Computed values

[r2SCAN] ScPd3Ga3 (R-3): Drude plasma energy ħΩ_p = 3.01 eV, RMS Fermi velocity = 4.46 ×10⁵ m/s, resistivity–mean free path product (ρλ) = 26.1 ×10⁻¹⁶ Ω m², smallest intraband plasma frequency = 2.93 eV, largest principal plasma frequency = 3.04 eV, best-axis ρλ = 24.7 ×10⁻¹⁶ Ω m²
[r2SCAN] Ga3 La2 Ru2 (P-1): electronic DOS at the Fermi energy = 0.48 per eV per atom
[r2SCAN] HfCr6Ga6 (Imm2): Hf 5d electron count per atom (filled states) = 3.0, centroid of the occupied Hf 5d PDOS (E_F = 0) = -2.34 eV, Cr 3d electron count per atom (filled states) = 5.0, centroid of the occupied Cr 3d PDOS (E_F = 0) = -2.19 eV, Ga 4s electron count per atom (filled states) = 1.1, centroid of the occupied Ga 4s PDOS (E_F = 0) = -6.60 eV
[r²SCAN+rVV10] K2SiTe5 (I4/mcm): average QTAIM charge of K = 0.80 e, average QTAIM charge of Si = 0.83 e, average QTAIM charge of Te = -0.49 e